Formula & Space group & Functional & Remark & Formation energy per atom [eV/atom] & expt. \\
\hline
monoclinic ordered AsSeI0.75Br0.25 & #8 & r²SCAN+D3(BJ) & - & -0.31 & - \\
rhombohedral BeCd2S4Zn & #160 & optB86b-vdW & doubtful: it includes the strain energy of another functional's geometry & -0.79 & - \\
monoclinic Rb2S3ScSeY & #6 & r2SCAN meta-GGA & - & -2.06 & - \\
tetragonal MgNbPt2 & #123 & r2SCAN meta-GGA & - & -0.81 & - \\
orthorhombic InO3Sc & #31 & rev-vdW-DF2 & doubtful: it includes the strain energy of another functional's geometry & -2.58 & - \\
tetragonal GaRuSr & #129 & HSE06 hybrid DFT & - & -0.36 & - \\
hexagonal As4Ba3P2Sr3 & #189 & r2SCAN meta-GGA & - & -1.27 & - \\
orthorhombic Hf4N & #65 & MS-PBEl & - & -0.71 & - \\
cubic HfLiPbRh & #216 & DFT (PBEsol) & - & -0.50 & - \\
CuInSe2 & I-42m & r2SCAN meta-GGA & - & -0.48 & CuInSe2 (I-42d): formation enthalpy -200 kJ/mol \\
cubic Al3Co4Si & #229 & DFT (PBEsol) & - & -0.63 & - \\
tetragonal AuPtZr2 & #123 & MS-PBEl & doubtful: it relaxed to a cell whose proportions differ from the given one's by over 8% & -0.78 & - \\